## Ni₄La₂SiGe₃ (Amm2)
revPBE results
remark: doubtful: it includes the strain energy of another functional's geometry
formation energy per atom: -0.67 eV/atom

## Zn2GeO4 (I-42d)
HSE06@PBE results
calculated lowest direct band-gap energy E_dir: 3.865 eV
measured: Zn2GeO4 (R-3): band gap 4.68 eV

## TiSi (Cmmm), In substituting for Si, under +0.8% of biaxial strain in the (010) plane, 1 in 16
PBE results
remark: doubtful: it includes the strain energy of another functional's geometry
ΔE_sub: 1.54 eV

## YAl2 (Fd-3m), neutral Al vacancy, 48-atom cell
PBE results
remark: doubtful: the average over energy may be far from the value at the Fermi level itself, and can even change the other way
electronic DOS in a window of about ±0.4 eV centered on the Fermi energy: 0.563 states/eV per atom

## VN (vanadium(III) nitride) (P6₃/mmc), Mn(V) center, 1 in 18
PBE results
remark: doubtful
ΔE_sub: 1.50 eV

## TaW (Pm-3m), (110) surface, 9.2 Å film
r2SCAN results
remark: doubtful: it includes the strain energy of another functional's geometry
E_surf: 3.05 J/m2

## AlFe₂Mo (I4/mmm), neutral V(Al) center, 32-atom cell, from the pure elements
PBEsol results
formation energy E_f: 3.26 eV

## Zn₃Cu₃P₄ (P4̄3m), S(P) center, 25% S
revTPSS results
electronic DOS in a window of about ±0.4 eV centered on the Fermi energy: 0.363 states/eV per atom